(110)-oriented silicon with hydrogen surface termination outside the reaction site, band of the Ge-Cl stretch of Cl bonded to Ge (mixed with the motion of the slab's own bonds; one mode per cell) at the reacting site after the step SiH2Cl2(g) → SiH2Cl* + Cl* (at two bonded surface atoms (bare Ge and bare Ge)), slab model with a cell area of 1.3 nm² by GGA-PBEsol (remark: the product may have lower forms) => average length of the bonds undergoing the stretching vibration 2.207 Å
OH-covered monoclinic HfO2(-111) (2.3 terminal OH nm⁻², 2.3 bridging OH nm⁻²), band of the O-H stretch of OH bonded to Hf (one mode per cell) at the reacting site before the step O-H* + HfCl4 → O-HfCl3* + HCl, slab model with a cell area of 1.3 nm² by r2SCAN+rVV10 => average length of the bonds undergoing the stretching vibration 0.961 Å, bond-parallel Cartesian force constant k∥ between the two bonded atoms 49.7 eV/Å²
AlN(10-10) with 1 ML NH2 atop surface Al and 1 ML H atop surface N (one per site), band of the antisymmetric C-H stretch of CH3 bonded to N (the lower in wavenumber of 2 such; one mode per cell) at the reacting site after the step N-H* + Hf(NEtMe)4 → N-Hf(NEtMe)3* + HNEtMe, slab model with a cell area of 0.9 nm² by GGA-PBEsol (remark: the product may have lower forms) => average length of the bonds undergoing the stretching vibration 1.114 Å
Q³ α-cristobalite SiO2(101) surface (4.9 SiOH nm⁻²), band of the Si-O stretch of OH bonded to Hf and Si (mixed with the motion of the slab's own bonds; one mode per cell) at the reacting site before the step Hf-O-H* + ZrCl4 → Hf-O-ZrCl3* + HCl (earlier: HfCl4 binds at O-H and loses Cl as HCl, then H2O replaces the grafted group's Cl with OH, releasing HCl (three times)), slab model with a cell area of 1.6 nm² by rev-vdW-DF2 => average length of the bonds undergoing the stretching vibration 1.682 Å
β-phase Si3N4 (0001) surface with areal densities of 6.0 NH2/nm² and 6.0 NH/nm², band of the N-H stretch of hydrogen-bonded NH2 bonded to Si (one mode per cell) at the reacting site after the step N-H* + Hf(NEtMe)4 → N-Hf(NEtMe)3* + HNEtMe, slab model with a cell area of 1.5 nm² by GGA-PBEsol (remark: the product may have lower forms) => average length of the bonds undergoing the stretching vibration 1.033 Å
H2S-covered zinc-blende ZnS(110) (one molecule per topmost Zn, degree of dissociation into SH and H equal to 1/3), band of the S-H stretch of SH2 bonded to Zn (the 6th highest in wavenumber of 6 such; one mode per cell), slab model with a cell area of 1.2 nm² by r2SCAN+rVV10 => average length of the bonds undergoing the stretching vibration 1.389 Å, bond-parallel Cartesian force constant k∥ between the two bonded atoms 16.8 eV/Å²
GaAs(100)-(2×2), ending in As-S pairs, band of the As-S stretch of S bonded to As and two Ga (mixed with the symmetric Ga-S stretch of S bonded to As and two Ga; one mode per cell), 1.3 nm² cell by r2SCAN+rVV10 => average length of the bonds undergoing the stretching vibration 2.358 Å, bond-parallel Cartesian force constant k∥ between the two bonded atoms 5.8 eV/Å², participation of the named motion in the band 59 %
hydroxylated α-Al2O3(0001) surface with 15.3 bridging OH groups per nm², band of the O-H stretch of OH bonded to two Al (the higher in wavenumber of 2 such; 2 modes per cell) at the reacting site before the step O-H* + Hf(OMe)4 → O-Hf(OMe)3* + MeOH, slab model with a cell area of 1.4 nm² by rev-vdW-DF2 => average length of the bonds undergoing the stretching vibration 0.968 Å
bare Ge(001)-2×1, band of the symmetric Si-H stretch of SiH2 bonded to Ge and Si (one mode per cell) at the reacting site after the step Si2H6(g) → Si2H5* + H* (at neighbouring atoms of two dimers in one row (bare Ge and bare Ge)), slab model with a cell area of 2.6 nm² by rev-vdW-DF2 (remark: the product may have lower forms) => average length of the bonds undergoing the stretching vibration 1.500 Å
hydroxyl-bearing (111) face of In2O3 (bixbyite structure) with 3.4 OH per nm² in bridging sites, band of the Mo-Cl stretch of Cl bonded to Mo (mixed with the skeletal bend at Mo bonded to Cl and three O; one mode per cell) at the reacting site after the step O-H* + MoO2Cl2 → O-MoO2Cl* + HCl, slab model with a cell area of 1.8 nm² by rev-vdW-DF2 (remark: the product may have lower forms) => average length of the bonds undergoing the stretching vibration 2.272 Å